Calculated properties

RuMnCaGe2 (space group I-4m2, No. 119); LDA; N(E) within ~0.2 eV of EF 0.501 states/eV per atom; degree of spin polarisation around EF -6.09 %; maximum spin magnetic moment on a single atom 2.469 Bohr magnetons
ZrPdSb2 (space group P4/nmm, No. 129); r2SCAN+SOC; N(E) within ~0.2 eV of EF 0.355 states/eV per atom
AgPd3Ca2As4 (space group P-4m2, No. 115), neutral Ag_i, periodic cell with 40 atoms; r²SCAN; largest host-atom relaxation distance 0.756 Å
VNb2TaC2(11-20) surface (space group P3m1, No. 156), slab thickness = 6.1 Å; r²SCAN; mean nearest-neighbour distance 2.060 Å; film thickness t from the outermost nuclear positions 4.560 Å; minimum distance between any two atoms 1.923 Å
lanthanum aluminate (space group I4/mcm, No. 140); r²SCAN; calculated largest spacing between adjacent energy levels near the Fermi level 4.060 eV; calculated occupied-unoccupied gap 4.060 eV [lab value: LaAlO3 (perovskite): band gap = 5.6 eV (d-state bandgap)]
Al2GaN3(10-10) surface (space group P31m, No. 157), slab thickness = 4.7 Å; EV93; electron affinity 3.02 eV
YNiGe3 (space group Cmmm), (100) surface, 6.1 Å film; r²SCAN; work function Φ 4.35 eV
Co3Fe2(10-11) surface (space group R-3m, No. 166), slab thickness = 8.5 Å; MEAM (force field) (remark: not the ground state); specific surface energy 2.25 J/m2
PbRbAs (space group P6_3mc, No. 186); SCAN+rVV10; calculated largest spacing between adjacent energy levels near the Fermi level 0.464 eV; calculated occupied-unoccupied gap 0.464 eV
SnAgBa(001) surface (space group P2_13, No. 198), slab thickness = 7.3 Å; HISS; electron affinity 2.21 eV
SnHgCu2Te4 (space group I-42m, No. 121), Mn_Hg, 1 of 4 replaced; r2SCAN+rVV10; ΔE_sub -0.72 eV
HgCdBeTe3 (space group Cm, No. 8), neutral Va_Be, 36-atom cell, chemical potentials of the pure elements; r²SCAN; formation enthalpy 1.88 eV
Mg2Zn3S4Se (space group I-4m2), (100) surface, 7.8 Å film; HSE; mean nearest-neighbour distance 2.343 Å; film thickness t from the outermost nuclear positions 6.630 Å; minimum distance between any two atoms 2.284 Å
Ni15FeMn4 (space group P4/mmm, No. 123); r²SCAN; elastic stiffness constant C13 153.4 GPa; elastic stiffness constant C33 270.3 GPa; elastic stiffness constant C44 147.6 GPa; maximum spin magnetic moment on a single atom 3.635 Bohr magnetons; νH 0.277
A15 IrMo3, Cd_Mo, 1 of 24 replaced; TM (remark: doubtful: it includes the strain energy of another functional's geometry); ΔE_sub 1.52 eV
CoRhRu (space group I4mm, No. 107); PBEsol+DMFT; max. long-lived d moment (PM state) 0.594 Bohr magnetons; maximum instantaneous local moment of a d shell 1.618 Bohr magnetons
Co2Fe2Mn (space group P3m1, No. 156); GGA-PBEsol; N(E) within ~0.4 eV of EF 1.402 states/eV per atom; degree of spin polarisation around EF 2.33 %; maximum spin magnetic moment on a single atom 1.331 Bohr magnetons
Ca2RuRh3Si4 (space group P-4m2), neutral Rh interstitial, 30-atom cell, from the pure elements; r²SCAN; formation enthalpy 1.18 eV
Al5Ga3PAs7 (space group Pm, No. 6), neutral Va_As (site 7 of 7), periodic cell with 32 atoms; PBEsol+D3(BJ) (remark: doubtful: the moment doesn't fit the electron count, so bands are partly filled on this k-mesh); total magnetic moment per cell 0.617 Bohr magnetons; maximum spin magnetic moment on a single atom 0.049 Bohr magnetons
Ga5N2As2Sb (space group R3m, No. 160), Ge_As (site 1 of 2), 1 of 8 replaced; HSE (remark: doubtful); total magnetic moment per cell 0.000 Bohr magnetons; maximum spin magnetic moment on a single atom 0.000 Bohr magnetons
SnGeSi2O8 (space group P-4, No. 81), neutral Va_Si, periodic cell with 48 atoms; TASK; total magnetic moment per cell 3.999 Bohr magnetons; maximum spin magnetic moment on a single atom 0.931 Bohr magnetons
Cu4MgP2(001) surface (space group P4_2/mnm, No. 136), slab thickness = 7.4 Å; HSEsol; N(E) within ~0.2 eV of EF 0.304 states/eV per atom
RhAl8 (space group I4/mmm), (110) surface, 11.9 Å film; GGA-PBEsol; work function Φ 4.60 eV
AlSr2GeAs(010) surface (space group P2_1/m, No. 11), slab thickness = 12.8 Å; optB88-vdW; ionization energy 3.41 eV